BEEF-vdW run on TiPtNi3Al5 [#1] finished: electronic density of states near the Fermi level (within about 0.4 eV) = 0.487 states/eV per atom
r²SCAN run on Ca4PtAu [#15] finished: unit-cell parameter a = 9.355 Å, length of lattice vector b = 13.48 Å, c-axis lattice parameter = 6.688 Å, mass per unit volume = 5.270 g cm⁻³, average nearest-neighbour interatomic distance = 2.977 Å, lattice parameter β (conventional cell) = 124.4 deg
MACE-MPA-0 (machine-learned potential) run on TaMo2Si6 [#12], (100) surface, t_film = 11.8 Å finished: specific surface energy = 2.42 J m⁻²
PET-MAD-S 1.6 (machine-learned potential) run on Mg4RhAu2Ag [#166], (11-20) surface, t_film = 9.1 Å finished: specific surface energy = 1.10 J m⁻²
r²SCAN run on MgZrPd [P31m], Ta substituting for Zr, 1 in 9 finished: unit-cell parameter a = 7.361 Å, c-axis lattice parameter = 3.601 Å, average distance from the dopant site to its 11 nearest neighbors = 2.946 Å, change in average atomic volume = -1.128 %
PBEsol run on Ca2ZnCdAs2 [#10] finished: V/N = 23.7 Å³ per atom
HSE06 run on BaMg2Si2 [#139], Al atom occupying a Mg lattice site (Al_Mg), substituted fraction x = 1/10 finished: substitution energy E_sub = 0.29 eV
PBEsol run on PdInPb [#46] finished: bulk elastic modulus = 86 GPa
HSE06 run on LaYO3 (lanthanum yttrium oxide) [#148], (10-11) surface, t_film = 9.8 Å finished: average nearest-neighbour interatomic distance = 2.190 Å, separation of the film's two opposite outermost atomic planes = 8.976 Å, minimum distance between any two atoms = 2.112 Å
optB88-vdW run on HfZrRuRh [#216], (110) surface, t_film = 9.1 Å (remark: doubtful: it includes the strain energy of another functional's geometry) finished: specific surface energy = 1.90 J m⁻²
PBEsol run on Ti5GeSi2 [#40] finished: electronic density of states near the Fermi level (within about 0.4 eV) = 0.709 states/eV per atom
vdW-DF2 run on Ag2GeSeTe2 [#8], Sb atom occupying a Te lattice site (Sb_Te), substituted fraction x = 1/12 finished: calculated occupied-unoccupied gap = 0.000 eV
PBEsol run on MgTaPt2, (110) film, thickness t ≈ 12 Å finished: unit-cell parameter a = 4.044 Å, length of lattice vector b = 7.658 Å, average nearest-neighbour interatomic distance = 2.748 Å, vertical height h between the lowest and highest atoms = 10.88 Å
r²SCAN run on Ta2Pd9Ga [P4/mmm] finished: unit-cell parameter a = 3.922 Å, c-axis lattice parameter = 11.79 Å
r²SCAN run on La4Te2SeS [#10], P atom occupying a Se lattice site (P_Se), substituted fraction x = 1/4 (remark: doubtful: the average over energy may be far from the value at the Fermi level itself, and can even change the other way) finished: electronic density of states near the Fermi level (within about 0.4 eV) = 0.473 states/eV per atom
HSE06 run on Ir8Te9S3 [P1] finished: calculated VBM–CBM gap = 0.37 eV